DFT results

Ti2AlN (P63/mmc), B trapped at a vacancy of Ti, B next to 4 Al and 5 Ti, one Al atom moved from its own site to a site of Ti / r²SCAN / shortest boron-aluminum distance 2.46 Å / shortest boron-titanium distance 2.53 Å / off-center displacement of B from the vacancy at the nearest ideal Al site 0.67 Å
trigonal Ni2Al3 (P-3m1), B interstitial, a further low-energy defect structure, host Ni dislodged to an off-lattice position by B taking its site, 8 Al and 3 Ni around the B atom, which lies 0.23 Å from the closest ideal Ni site / r²SCAN / shortest boron-aluminum distance 2.30 Å / shortest boron-nickel distance 2.44 Å